Simulation summary

Crystal	Symmetry	Case	Theory	Longest distance from I to its first shell of neighbours [Å]	Strain normal to the (001) plane [%]
I	P2/c	+2% biaxial strain in the (001) plane	rVV10	3.003	-2.374
ISeY	Pmmn, no. 59	under biaxial strain of -2% in the (001) plane	HSE06+D3	3.016	2.758